crystal	symmetry	theory	static refractive index n(0)	clamped-ion dielectric permittivity ε(∞)	double refraction at long wavelengths	optical birefringence at 589 nm	direct optical absorption onset E_onset at 1 μm⁻¹ [eV]	calculated absorption onset relative to the band gap [eV]
Fe2Ra3O8	R-3m	r²SCAN+U shifted to the HSE06 gap	2.27	5.13	0.431	1.117	1.85	0.20